ordered Sc0.375In0.125Ga0.5N in P1, #1 | SCAN (remark: doubtful: it includes the strain energy of another functional's geometry) | excess enthalpy over a mechanical mixture of Cm InGaN2 and Cm ScGaN2: 8.460 meV/atom